Calculated properties

Compound, Space group, Case, Method, Remark, Static dielectric constant, expt.
Ga2SiS, "I-42d, #122", -1% uniaxial strain along [100], PBEsol, -, 15.6, -
AgGeP, "R3m, #160", -, PBEsol, doubtful, 14.0, -
magnesium gallium selenide, "I-42m, #121", -, PBEsol, doubtful, 10.1, -
K2RbP, "Fm-3m, #225", -, PBEsol, doubtful, 19.3, -
Ca3SrS4, "P4/mmm, #123", "+1.5% uniaxial strain along [110], other dimensions held", PBEsol, -, 12.8, -
BiYO2I2, "P4mm, #99", -, LDA, -, 21.3, -
CaTiN2, P4/nmm, -, r2SCAN, doubtful: two programs disagree under PBEsol, 28.6, -
Cu2Sc2Ba3O5S2, "I4/mmm, #139", -, r2SCAN, -, 22.0, -
LuLa3O6, "P3m1, #156", -, r2SCAN, -, 24.3, -
MgBa2B2S6, "C2/m, #12", -, PBEsol, -, 12.9, -
NaLi2SbBr6, R-3, -, PBEsol, -, 11.2, -
CdAl2Te2Se2, C2, -, PBEsol, -, 10.2, -
NaVCl6, R-3, -, r2SCAN, doubtful, 9.0, -
MgCa2O3, "Immm, #71", at 4.5 GPa, r2SCAN+D4, -, 25.3, -
AuRb4Cl3, "Cmmm, #65", on the lattice of Rb4AuBr3, PBEsol, -, 7.8, -
LiAgPb2Br6, R3, on the lattice of LiAgPb2Cl6, PBEsol, -, 13.5, -
BeMg7Se8, "P3m1, #156", -, PBEsol, -, 7.6, -
InZn3ScO6, "R3m, #160", at 8 GPa, PBEsol, -, 12.0, -
AgCuAl2O4, P-6m2, -2.4% biaxial strain in the (0001) plane, r2SCAN, -, 9.8, -
calcium zinc oxysulfide, "P6_3mc, #186", -1.5% uniaxial strain along [11-20], PBEsol, -, 10.8, -
tetragonal scheelite BVO, "I4_1/a, #88", +1% uniaxial strain along [001], r2SCAN+D3(BJ), -, 66.2, "unstrained BiVO4 (C2/c): static permittivity 68 (ceramic, microwave frequency)"
CaSrAsI, "R3m, #160", -, PBEsol, -, 12.4, -
HfGe5N8, "F-43m, #216", -, PBEsol, -, 17.5, -
Sc2MgSiN4, "I-42m, #121", on the lattice of MgGa2SiN4, PBEsol, -, 10.3, -